Crystal & Space group & Functional & Result \\
\hline
CuSe$_2$O$_5$ (copper diselenite) & Pbcn & r2SCAN+U & mean Bader charge (Cu) 1.35 e; mean Bader charge (Se) 2.10 e; mean Bader charge (O) -1.11 e \\
Ga$_2$Pt$_7$Sr$_3$ & R$\bar{3}$m & r²SCAN & mean Bader charge (Sr) 1.40 e; mean Bader charge (Pt) -0.79 e; mean Bader charge (Ga) 0.67 e \\
PdSc$_3$ & Pnma & r²SCAN & mean Bader charge (Pd) -3.01 e \\
NbY$_2$KO$_6$ & C2/m & r²SCAN & mean Bader charge (K) 0.83 e; mean Bader charge (Y) 2.26 e; mean Bader charge (Nb) 2.72 e; mean Bader charge (O) -1.34 e \\
LaYCu4Sn4 & P4mm & r²SCAN & mean Bader charge (La) 1.50 e; mean Bader charge (Y) 1.71 e; mean Bader charge (Cu) -0.45 e; mean Bader charge (Sn) -0.35 e \\
MgTaRhIr & F-43m & r²SCAN & mean Bader charge (Mg) 1.61 e; mean Bader charge (Ta) 1.50 e; mean Bader charge (Rh) -1.18 e; mean Bader charge (Ir) -1.93 e \\
KTlTe5 & Cm & r2SCAN+rVV10 & mean Bader charge (K) 0.81 e; mean Bader charge (Tl) 0.49 e; mean Bader charge (Te) -0.26 e \\
U$_2$CaSrO$_8$ & R$\bar{3}$m & r²SCAN & mean Bader charge (Sr) 1.64 e; mean Bader charge (Ca) 1.63 e; mean Bader charge (U) 2.99 e; mean Bader charge (O) -1.16 e \\